HSE06 gives a slab cut parallel to the (010) plane of NiRuMo (about 8 Å thick (on the ordered crystal's own axes), with Cu for the outermost Ni) a theoretical E_g of 0.00 eV. WC gives RhIr₃P₈ (P1, triclinic) a theoretical E_g of 0.64 eV. HSE06 gives Al₃GaP₃Sb (Cm, monoclinic) a theoretical E_g of 0.55 eV. r²SCAN gives Ni₄Y₃LaO₁₀ (Pm, monoclinic) a theoretical E_g of 1.05 eV. HISS predicts that CaP₄(010) (P2₁/c, monoclinic) (5.2 Å film) has a theoretical E_g of 1.25 eV. HSE06 predicts that a (001) film of LaAuIn (about 12 Å thick (on the ordered crystal's own axes)) has a theoretical E_g of 0.00 eV. PBEsol predicts that Pt₃NiSr₂Si₄ (P-4m2, tetragonal) has a theoretical E_g of 0.00 eV. v2-sregTM gives AlHf₄C₂Te (P-6m2, hexagonal) a theoretical E_g of 0.00 eV. HSE06 gives a (0001) film of Ba2NiF6 (about 9 Å thick (on the ordered crystal's own axes)) a theoretical E_g of 5.92 eV. GAM gives Ga₂Mg(110) (I4/mmm, tetragonal) (10.7 Å film) a theoretical E_g of 0.00 eV. rVV10 predicts that a two-dimensional structure of UO₂F₂ (R-3m, rhombohedral) (3 layers) has a theoretical E_g of 2.25 eV. PBEsol predicts that a slab cut parallel to the (110) plane of SnPd₂Hf (about 9 Å thick, with Zr for the outermost Hf) has a theoretical E_g of 0.00 eV. HSEsol gives PdCo₂(10-10) (P-62m, hexagonal) (11.7 Å film) a theoretical E_g of 0.00 eV. r²SCAN predicts that Cs2TaBr2Cl2I2 (Fmmm) (remark: doubtful: a missing or small moment may come from starting with too little spin, or none) has a theoretical E_g of 0.00 eV. HSE06 gives FeTa₅(101) (P4/mmm, tetragonal) (12.1 Å film) a theoretical E_g of 0.00 eV. HSE06 predicts that Bi₃Se₃O(0001) (P6₃/m, hexagonal) (15.1 Å film) has a theoretical E_g of 0.00 eV. rev-vdW-DF2 predicts that SrNa₂O₂(11-20) (P-3m1, trigonal) (11.2 Å film) has a theoretical E_g of 1.75 eV. HSE06 predicts that a slab cut parallel to the (100) plane of TiY₈ (about 10 Å thick ({110} on the underlying cubic axes), with Sc for the outermost Y) has a theoretical E_g of 0.00 eV. HSE06 predicts that TiNa₂O₃(001) (C2/c, monoclinic) (5.0 Å film) has a theoretical E_g of 4.76 eV. r²SCAN predicts that Cu₃Co(11-20) (P-6m2, hexagonal) (7.5 Å film) has a theoretical E_g of 0.00 eV. HSE12s gives CuAgCo₂(11-20) (R3m, rhombohedral) (6.5 Å film) a theoretical E_g of 0.00 eV. HSE06 gives the (001) surface of Au5Ag6Ga (Immm) (11.9 Å film) a theoretical E_g of 0.00 eV. HISS+SOC gives In₂AuCu₃Ir₂Sc₈ (Pm, monoclinic) a theoretical E_g of 0.00 eV. HSE06 predicts that Zn₂CdMgSe₂S₂ (Cm, monoclinic) has a theoretical E_g of 2.34 eV.